Computed values

| Crystal | Method | Optical refractive index | Optical anisotropy Δn |
|---|---|---|---|
| double perovskite ScBa2SbO6 | r2SCAN, of the electrons alone, at long wavelengths | 2.049 | 0.000 |